Simulation summary

1. Zn6STe5 (P3m1), -3% biaxial strain in the (10-10) plane: HSE theoretical direct band gap 1.378 eV, energy relative to the unstrained structure 15.87 meV per atom, avg. in-plane stress (+ = tension) -2.990 GPa